Simulation summary

We ran HSE06 on r2SCAN geometries on an O atom (bonded to 2 In and 1 Ga; 3.32 Å from the defect) at an O vacancy holding one H (charge -1; as H on metal; the missing O was bonded to 2 In and 1 Ga; nearest metals In at 1.6 Å, Ga at 2.4 Å, In at 2.4 Å, Ga at 2.8 Å and Zn at 3.1 Å) in amorphous multicomponent oxide with In, Ga and Zn cations in a mole ratio of 2:3:1 (remark: such values missed their lab check; a learned potential made the glass; metals trap two of the electrons, and in HSE06 such forms are almost never as stable as charge +1) and found that its C_Q(¹⁷O) is 4.71 MHz.